With GLLB-SC, we obtain for TiHf<sub>2</sub>SiO<sub>8</sub> (space group No. 10) (at a pressure of 9 GPa) an effective mass of electrons of 1.70 mₑ.
With GGA-PBEsol, we obtain for Mg<sub>7</sub>S<sub>5</sub>Se<sub>2</sub> (space group No. 166) an effective mass of electrons of 0.32 mₑ.
Calculations on Mg7CdO8 (space group R-3m) with GGA-PBEsol yield an effective mass of electrons of 0.60 mₑ.
Calculations on AlNbO4 (space group P2/c) with r²SCAN yield an effective mass of electrons of 1.45 mₑ.
With rVV10, we obtain for C<sub>10</sub>H<sub>4</sub>Br<sub>2</sub>N<sub>4</sub>S<sub>4</sub> (space group No. 14) (at a pressure of 3 GPa) an effective mass of electrons of 1.60 mₑ.
Calculations on Cd<sub>3</sub>BeMg<sub>2</sub>Te<sub>6</sub> (space group No. 156) (ε<sub>biax</sub> = -1.5% in the (0001) plane, all other strains zero) with HSE yield an effective mass of electrons of 0.15 mₑ.
With MVS, we obtain for ScB<sub>4</sub>Sb<sub>5</sub> (space group No. 82) an effective mass of electrons of 0.82 mₑ.
Calculations on AlCdAgTe<sub>3</sub> (space group No. 8) with HSE yield an effective mass of electrons of 0.13 mₑ.